Within r²SCAN+SOC, rock-salt zirconium nitride (Fm-3m, No. 225) is found to have an electronic density of states near the Fermi level (within about 0.4 eV) of 0.314 states/eV per atom. Within DFT (r2SCAN), a Zr_Ti center (15-fold site) in Ti5Sn3 (P6_3/mcm, No. 193) (1 in 20) is found to have an electronic density of states near the Fermi level (within about 0.4 eV) of 0.818 states/eV per atom. Within WC, a Br_B center in alpha-molybdenum diboride (1 in 16) is found to have an electronic density of states near the Fermi level (within about 0.4 eV) of 0.418 states/eV per atom. Within vdW-DF-C09, Ba2CaMgPt4Ga4 (C2/m, No. 12) is found to have an electronic density of states near the Fermi level (within about 0.4 eV) of 0.509 states/eV per atom. Within optB88-vdW, a Ni_Au center (14-fold site) in CaY2Au3 (P4/mmm, No. 123) (1 in 12) is found to have an electronic density of states near the Fermi level (within about 0.4 eV) of 0.632 states/eV per atom. A free-standing 2D crystal of TaW2SnS8 was studied in GAM, where its electronic density of states near the Fermi level (within about 0.4 eV) equals 0.286 states/eV per atom. Within DFT-PBEsol, Ca5Ir3S12 (P-62m, No. 189) is found to have an electronic density of states near the Fermi level (within about 0.4 eV) of 0.598 states/eV per atom, a Hill shear modulus of 21.22 GPa, a polycrystalline Young's modulus (Hill) of 57.38 GPa, a C11 of 74.49 GPa, a C12 of 51.73 GPa and a C13 of 50.33 GPa. A neutral V_Nb center (8-fold site) in Nb7Ir6 (R-3m, No. 166) (52-atom cell) was studied in DFT (r2SCAN), where its electronic density of states near the Fermi level (within about 0.4 eV) equals 0.793 states/eV per atom. An Ag_Rh center in SrRhAl4Si2 (P4/mmm, No. 123) (25% Ag) was studied in r²SCAN+SOC, where its electronic density of states near the Fermi level (within about 0.4 eV) equals 0.228 states/eV per atom. A Cd_W center (6-fold site) in pentatungsten trisilicide (C2/c, No. 15) (1 in 20) was studied in hybrid DFT (HSE06), where its electronic density of states near the Fermi level (within about 0.4 eV) equals 0.424 states/eV per atom. Within vdW-DF-cx, Sn7C (P-43m, No. 215) is found to have an electronic density of states near the Fermi level (within about 0.4 eV) of 0.379 states/eV per atom and a ΔH_mix from the Fd-3m end members Sn and C of 380.8 meV/atom. Within hybrid DFT (HSE06), a neutral W vacancy (site 2 of 2) in WIr2Rh (Amm2) (32-atom cell) is found to have an electronic density of states near the Fermi level (within about 0.4 eV) of 0.411 states/eV per atom. Within AM05, W substituting for Cu in SrCuO2 (Cmcm) (1 in 8) is found to have an electronic density of states near the Fermi level (within about 0.4 eV) of 0.219 states/eV per atom. A La_Sr center in SrFeB (P4/nmm, No. 129) (1 in 8) was studied in MS-B86bl, where its electronic density of states near the Fermi level (within about 0.4 eV) equals 0.610 states/eV per atom, its spin polarization P close to the Fermi level equals -30.75 %, its total spin magnetic moment of the cell equals 6.9 μB and its largest atomic spin magnetic moment equals 0.968 μB. A Sb_Ge center (site 1 of 5) in Sn3Si5C3Ge5 (Pm, No. 6) (1 in 10) was studied in HISS, where its electronic density of states near the Fermi level (within about 0.4 eV) equals 0.107 states/eV per atom. An As_Ge center in Mg4Ir2GeSi (P-6m2, No. 187) (1 in 4) was studied in DFT (LDA), where its electronic density of states near the Fermi level (within about 0.4 eV) equals 0.236 states/eV per atom. Within DFT-PBEsol, Sr2NbO4 (I4/mmm, No. 139) is found to have an electronic density of states near the Fermi level (within about 0.4 eV) of 0.356 states/eV per atom. Within hybrid DFT (HSE06), a neutral V_Al center (site 4 of 4) in Rh2Ni5Al7 (P2/m, No. 10) (28-atom cell) is found to have an electronic density of states near the Fermi level (within about 0.4 eV) of 0.325 states/eV per atom. ditantalum nitride (P-31m, No. 162) was studied in DFT (r2SCAN), where its electronic density of states near the Fermi level (within about 0.4 eV) equals 0.343 states/eV per atom. Within hybrid DFT (HSE06), a Ni_Pt center (5-fold site) in SrPt3Ga4 (P4/mmm, No. 123) (8.33% Ni) is found to have an electronic density of states near the Fermi level (within about 0.4 eV) of 0.329 states/eV per atom. BaIn2Sb (P4mm) was studied in hybrid DFT (HSE06), where its electronic density of states near the Fermi level (within about 0.4 eV) equals 0.232 states/eV per atom. A neutral Cu vacancy (site 5 of 5) in Cu14ZnIn (P4/mmm) (32-atom cell) was studied in DFT (r2SCAN), where its electronic density of states near the Fermi level (within about 0.4 eV) equals 0.289 states/eV per atom. Fe substituting for Ni in NiMn2Te4 (I41/amd) (1 in 4) was studied in DFT-PBEsol (remark: doubtful), where its electronic density of states near the Fermi level (within about 0.4 eV) equals 0.693 states/eV per atom, its spin polarization P close to the Fermi level equals -4.27 %, its total spin magnetic moment of the cell equals 19.17 μB and its largest atomic spin magnetic moment equals 2.988 μB. La4PdPt7Ag2Ga6 (I-42m, No. 121) was studied in hybrid DFT (HSE06), where its electronic density of states near the Fermi level (within about 0.4 eV) equals 0.422 states/eV per atom.